PBEsol on r2SCAN+rVV10 geometries predicts that an unsupported (001) nanosheet comprising 6 cationic layers of m-HfO2 (P21/c) (2×1 cell, bare, doped with 1 La for Hf and 1 interstitial H per 53 Å² cell, dopants in the outermost cation layer) (remark: the same calculation in r2SCAN+rVV10 missed its lab check) has an energy change on moving La from the middle of the film to the given site (negative if favorable) of -3.265 eV per La. r2SCAN on r2SCAN+rVV10 geometries gives a free-standing (100) slab of polar orthorhombic (Pca21) Hf0.5Zr0.5O2 with 6 cation layers (polar axis c, Hf and Zr in alternate planes, 1×2 cell, bare, doped with 2 La for Hf and 1 O vacancy per 51 Å² cell, dopants in the outermost cation layer at the face with the lower vacuum level before doping) (remark: the same calculation in r2SCAN+rVV10 missed its lab check; the doped film is only metastable; the doped film is only metastable with the dopants in the middle) an energy change on moving La from the middle of the film to the given site (negative if favorable) of -1.297 eV per La. one-shot HSE06 on r2SCAN+rVV10 orbitals and geometries predicts that a free-standing (101) film of 6 cation layers cut from tetragonal (P42/nmc) ZrO2 (indexed on a 3.6 × 3.6 × 5.2 Å cell, bare, doped with 2 La for Zr and 1 O vacancy per 45 Å² cell, dopants in the outermost cation layer) (remark: the same calculation in r2SCAN+rVV10 missed its lab check; the doped film is only metastable with the dopants in the middle) has an energy change on moving La from the middle of the film to the given site (negative if favorable) of -1.056 eV per La.